First-principles data

With G0W0 with spin-orbit coupling, we obtain for tetragonal ZnGa2SiAs4 (I-42m) a calculated energy band gap of 1.81 eV.

With r2SCAN+U, we obtain for triclinic Ca3Ni2V(P2O7)3 (P-1) (remark: the magnetic order is undecided) a magnetic moment per atom of 0.03 μB/atom.

With r2SCAN+rVV10, we obtain for monoclinic Li2Mn2O7 (C2/c) an atomic volume of 12.4 Å^3/atom.

With r2SCAN, we obtain for Sr2ZrTiN4 (P4/nmm) a rigidity modulus of 53 GPa and a Young's modulus E of 139 GPa.

With r2SCAN, we obtain for a (10-11) slab of rhombohedral CaHf3O7 (R-3m) an ionization potential of 6.32 eV.

Calculations on a neutral Ge vacancy (V_Ge) in hexagonal Mo2GeC (P63/mmc) with r2SCAN yield a total magnetic moment change ΔM upon vacancy formation of 0.00 Bohr magnetons.

With r2SCAN, we obtain for tetragonal NaAlSiSe4 (I-4) an atomic volume of 26.3 Å^3/atom.

With r2SCAN+rVV10, against HSE06's band edges, we obtain for In at the Sn position (In_Sn) in monoclinic Mg3HfSn4I18 (C2) (remark: relaxed again to a c axis 10% shorter than its try's) an ionisation energy of the defect's deepest level with respect to the closer band edge of 1.01 eV, a donor energy level below the bottom of the conduction band of 1.28 eV and an acceptor level above the VBM of 1.01 eV.

Calculations on a (01-11) slab of trigonal PtTh2N2 (P-3m1) with r2SCAN+rVV10 yield an ionization potential (semilocal DFT) of 4.31 eV and a semilocal electron affinity χ = E_vac − EC of 3.75 eV.

With r2SCAN, we obtain for monoclinic Zr2Tc2C3 (C2/m) an atomic volume of 12.8 Å^3/atom.

Calculations on the H interstitial (H_i) in trigonal WAs2Te2 (P3m1) with r2SCAN+rVV10, against HSE06's band edges yield a donor energy level below the bottom of the conduction band of 0.29 eV, an acceptor level above the VBM of 0.82 eV, an ionisation energy of the defect's deepest level with respect to the closer band edge of 0.29 eV and a H⁺ interstitial formation energy at the valence band edge of 0.76 eV.

Calculations on GdSnI8O23Cl (P1) with r2SCAN+rVV10 yield a rigidity modulus of 17 GPa and a Young's modulus E of 45 GPa.